Calculated properties

Within RPBE//rev-vdW-DF2, SiH3N(CH3)2 adsorbed on Si-terminated NbSi2(10-12) precovered with 13.7 Si per nm² (1.53 nm² cell) (remark: the same calculation in rev-vdW-DF2 missed its lab check on clean surfaces; the surface itself rearranges; the layer has a lower arrangement that the search missed) is found to have an E_ads (negative if bound) of 0.04 eV.
Within ωB97M-V//r2SCAN+rVV10, W(NtBu)2(NMe2)2 adsorbed on bare Cu2O(111) (coverage 0.81 per nm², intact) (remark: not checked against measurements) is found to have an adsorption energy E_ads (negative = exothermic) of -3.75 eV.
adsorption system of C2H6 on hydroxylated HfO2(001) (monoclinic phase), 7.6 bridging OH nm^-2 (adsorbed without dissociation, 0.95/nm²) was studied in HSE06-D3//r2SCAN+rVV10 (remark: not checked against measurements), where its adsorption energy E_ads (negative = exothermic) equals -0.35 eV.
Within r2SCAN+rVV10//rev-vdW-DF2, SiHCl3 adsorbed on Si-terminated tetragonal MoSi2(112) precovered with 3.6 (Cp) per nm² (slab area 1.65 × 10⁻¹⁴ cm² per cell) (remark: the same calculation in rev-vdW-DF2 missed its lab check on clean surfaces; the search may have missed a lower arrangement of the layer) is found to have an E_ads (negative if bound) of -0.37 eV.
CO adsorbed on Al/Cu-terminated θ-CuAl2(101) was studied in rev-vdW-DF2 (remark: this method missed its lab check), where its E_ads (negative if bound) equals -0.70 eV and its ΔE_form with CH4, H2O and H2 gases as the energy reference equals 2.05 eV.
chd adsorbed on Ru(0001) precovered with 0.6 cymene per nm² (1.59 nm² cell, chd: 1,3-cyclohexadiene, cymene: p-cymene) was studied in RPBE//rev-vdW-DF2 (remark: the same calculation in rev-vdW-DF2 missed its lab check on clean surfaces), where its E_ads (negative if bound) equals -0.35 eV.
SiH2I2 adsorbed on silicon-terminated PtSi(011) (lattice axes b < a < c) with a precoverage of 10.1 F per nm² (slab area 1.58 × 10⁻¹⁴ cm² per cell) was studied in r2SCAN+rVV10//rev-vdW-DF2 (remark: the same calculation in rev-vdW-DF2 missed its lab check on clean surfaces; the surface itself rearranges; the layer rearranges into a lower form than its reference; an adsorbed state may be short-lived; it may split as it lands; the layer has a lower arrangement that the search missed; may include a further rebuilding of the surface), where its E_ads (negative if bound) equals -0.47 eV.
Within ωB97M-V//r2SCAN+rVV10, MoCl5* on bixbyite Y2O3(111) fluorinated with 3.1 bridging F per nm² (adsorbed without dissociation, 0.52/nm²) (remark: not checked against measurements) is found to have an adsorption energy E_ads (negative = exothermic) of -3.48 eV.
ZrCl4/Ge(111)-(2×2) adatom/rest-atom reconstruction (bare) (adsorbed without dissociation, 0.60/nm²) was studied in HSE06-D3//r2SCAN+rVV10 (remark: the same calculation in r2SCAN+rVV10 missed its lab check), where its adsorption energy E_ads (negative = exothermic) equals -1.29 eV.
Ti(NMe2)4 adsorbed on fluorinated rutile SnO2(110), with 4.7 terminal F and 4.7 bridging F per nm² (coverage 0.78 per nm², intact) was studied in r2SCAN+rVV10 (remark: not checked against measurements; the gap nearly closes, so it's sensitive to the cell and method; depends on the slab's thickness; at best metastable, as a reacted form is lower in r2SCAN+rVV10), where its adsorption energy E_ads (negative = exothermic) equals -2.14 eV.
Within r2SCAN+rVV10, O2 on GaN(0001) with 0.75 F per top Ga atom (adsorbed without dissociation, 0.95/nm²) (remark: not checked against measurements; the slab has an unscreened polarization field) is found to have an adsorption energy E_ads (negative = exothermic) of -0.23 eV.
Within RPBE//rev-vdW-DF2, HCHO adsorbed on Si/Ti-terminated Ti5Si3(0001) (remark: the same calculation in rev-vdW-DF2 missed its lab check; the program warned about an electronic state) is found to have an E_ads (negative if bound) of -2.25 eV and a ΔE_form with CH4, H2O and H2 gases as the energy reference of 0.12 eV.